Computed values

formula	system	theory	remark	reaction energy E_rxn, non-interacting separate adsorbates [eV]
Si3H8* dissociating to SiH3SiHSiH3* + H* on Co/Si-terminated CoSi(100) at 3.2 Me-amd/nm²	1.56 nm² cell, Me-amd: N,N'-dimethylacetamidinate	optB88-vdW//rev-vdW-DF2	not checked against measurements; it may split as it lands; the layer rearranges into a lower form than its reference; the layer has a lower arrangement that the search missed	0.58